Calculated properties

thermal-mode ALD Ru on Ru(10-11) (precursor: Ru(tmm)(CO)3, tmm = trimethylenemethane, co-reactant: O3), doses: 10 Pa for 2 s then 100 Pa for 10 s, with 5 s purges, tmm: trimethylenemethane by a mean-field microkinetic model on RPBE//rev-vdW-DF2 (worse than guessing on published processes) (remark: this model missed its lab check; the model has no sink for the precursor's carbon, so any that stays limits growth; saturation is unsure, as dense layers rebuild the surface; self-limited growth) => net areal density of Ru atoms added per cycle at 200 °C 2.5 atoms/nm², net areal density of Ru atoms added per cycle at 300 °C 2.2 atoms/nm², net areal density of Ru atoms added per cycle at 400 °C 1.8 atoms/nm²